Simulation summary

[r2SCAN] tetragonal Ba2HfO4 in I4/mmm, self-trapped electron (remark: no self-trapped carrier was found): energy gain upon self-trapping = 0.00 eV
[HSE06] TbRhO3 in Pnma, (100) surface, ending in 2 O over Tb, from the bulk band edges (remark: 4f levels left out): electron affinity χ = 3.07 eV
[r2SCAN] hexagonal LaTiGe3 in P6_3/mmc, (10-11) slab, terminated by a half-occupied layer of Ge, with Ti beneath and, on the other side, terminated by a half-occupied layer of Ge, with Ge beneath: averaged surface energy E_surf = 1.36 J m⁻², mean surface stress (fxx + fyy)/2 (tension positive) = 1.1 N/m
[r2SCAN+rVV10] monoclinic CaY2Se2S2 in P2/m, (001) slab, terminated by a half-occupied layer of Ca, with Se beneath, from the bulk band edges: IP = 3.68 eV
[PBE0] monoclinic ordered Hf0.5Zr0.5O2 in Pc, complex of W at the Hf position and a Hf vacancy defect, modeled as an ordered alloy (remark: W_Hf–v_Hf(-4) may not be converged; W_Hf–v_Hf can rearrange into a lower defect; v_Hf can rearrange into a lower defect; a level of W_Hf–v_Hf may be missing): binding energy Eb for W_Hf× + Vac_Hf′′′′ ⇌ (W_Hf-Vac_Hf)′′′′ (positive if bound) = 0.05 eV
[r2SCAN] tetragonal AgBS2 in I-42d, (103) slab, Ag-terminated, with S beneath, from the bulk band edges: IP = 5.65 eV
[HSE06] trigonal BaZn3(BO3)2F2 in P-3, (0001) slab, Zn-terminated, with BO3 beneath, from the bulk band edges: IP = 7.05 eV
[r2SCAN] CaxSr1−xSiO3 (x = 0.75) in P-1, random alloy: mixing enthalpy = 2.4 meV atom⁻¹, regular solution parameter Ω = 0.065 eV per shared site, mass per unit volume = 3.29 g/cc, relative volume deviation from Vegard's law = 0.1 %
[r2SCAN with HSE06 band edges] double perovskite La2MgPtO6, Ca at the La position (remark: further charges may be stable): zero-phonon line (ZPL) for electron capture at q = 0 = 3.31 eV, Franck-Condon shift dFC for capture of an electron by a center of charge 0 = 0.63 eV, mean phonon energy ħω for electron capture at q = 0 = 67 meV, lower limit of the Huang-Rhys parameter for electron capture at q = 0 = 9.3, classical barrier for nonradiative electron capture in the 0 charge state = 2.88 eV, vertical emission energy for radiative electron capture by the 0 state = 2.69 eV
[r2SCAN with HSE06 band edges] SrCaSi in Pnma, N on Si's site, in the growth that favours it most: formation energy with the Fermi level at midgap = 1.18 eV
[r2SCAN with HSE06 band edges] rhombohedral CdGa4As4Se in R3m, Se vacancy defect, at the allowed chemical potentials that minimize its formation energy: formation energy with the Fermi level at midgap = 0.71 eV
[r2SCAN with HSE06 band edges] orthorhombic-I zirconia in Pbca, C at the O position, Wyckoff site 8c, atomic coordinates 0.0, 0.02, 0.74: unpaired electron count at charge +4 = 0.00, unpaired electron count at charge +3 = 1, unpaired electron count at charge +2 = 0.00, unpaired electron count at charge 0 = 0.00, unpaired electron count at charge -1 = 1, unpaired electron count at charge -2 = 0.00
[r2SCAN] α-Al2O3 in R-3c, Cl on O's site next to Y on Al's site: lowest calculated energy vs. the NN pair (charge +1, separation 3.22 Å) = 0.23 eV, lowest calculated energy vs. the NN pair (charge +1, separation 3.43 Å) = 0.18 eV, lowest calculated energy vs. the NN pair (charge +1, separation 3.56 Å) = 0.46 eV, lowest calculated energy vs. the NN pair (charge +1, separation 3.86 Å) = 0.33 eV, lowest calculated energy vs. the NN pair (charge +1, separation 4.16 Å) = 0.50 eV, lowest calculated energy vs. the NN pair (charge +1, separation 4.33 Å) = 0.59 eV
[r2SCAN] half-Heusler DyNiBi, (100) slab, terminated by a half-occupied layer of Ni, with DyBi beneath: Ni surface-atom displacement along the outward normal, referenced to the slab center = -0.48 Å
[HSE06] monoclinic Sr5CaO6 in C2/m, (10-1) slab, Sr5CaO6-terminated, with Sr5CaO6 beneath, from the bulk band edges: IP = 4.63 eV
[DD-RSH-CAM] tetragonal calcium selenogallate in I422, H interstitial: trap level Et − Ev (-1/+1) = 2.10 eV, trap depth Ec − Et (-1/+1) = 1.02 eV
[r2SCAN+rVV10] Ag2Al2Te3Se in C2, (110) surface, ending in Se over Al, from the bulk band edges: IP = 5.54 eV
[r2SCAN] A15 Mo3Pt in Pm-3n, (110) surface, ending in half a plane of Mo over Mo and Pt: Mo surface-atom displacement along the outward normal, referenced to the slab center = -0.31 Å
[r2SCAN+rVV10 with HSE06 band edges] monoclinic SrSn2Cl6·5H2O in C2/c, O-on-Cl antisite, at (0.14, 0.17, 0.96), Wyckoff 8f, μi from equilibrium with the crystal's decomposition phases: energy of formation for net charge +1 with the electron chemical potential at the VBM = 0.34 eV, energy of formation for net charge 0 with the electron chemical potential at the VBM = 2.04 eV, energy of formation for net charge -1 with the electron chemical potential at the VBM = 3.28 eV
[r2SCAN] alpha-quartz silica, complex of S at the O position and the K interstitial (remark: S_O–K_i(+1) is lower with its parts further apart; the host may rearrange around S_O–K_i(0)): metastable trap level Et − Ev (0/+1) = 6.15 eV
[r2SCAN] rhombohedral Zr3O in R32, (11-26) slab, terminated by a half-occupied layer of O, with 3 Zr beneath: averaged surface energy E_surf = 1.81 J m⁻², mean surface stress (fxx + fyy)/2 (tension positive) = 1.8 N/m
[r2SCAN] rhombohedral Hf5CN4 in R-3m: total DOS at the Fermi energy calculated with SOC = 0.26 per eV per atom, cohesion energy calculated with SO coupling = 7.43 eV atom⁻¹
[DD-RSH-CAM] cubic perovskite barium stannate, interstitial Sn (remark: further charges may be stable): 0–0 transition energy for hole capture starting from charge state +3 = 2.50 eV, relaxation energy for hole capture in charge state +3 = 1.24 eV, mean phonon energy ħω for hole capture at q = +3 = 56 meV, classical barrier ΔEb for non-radiative hole capture in the +3 charge state = 0.32 eV, PL band maximum ħω_max for radiative capture of a VBM hole in charge state +3 = 1.26 eV, full width at half maximum of the emission band at 300 K for hole capture at charge +3 = 0.69 eV
[r2SCAN+rVV10 with HSE06 band edges] trigonal BaMg5Bi4 in P-3m1, H interstitial, at the allowed chemical potentials that minimize its formation energy: formation energy with the Fermi level at midgap = 1.65 eV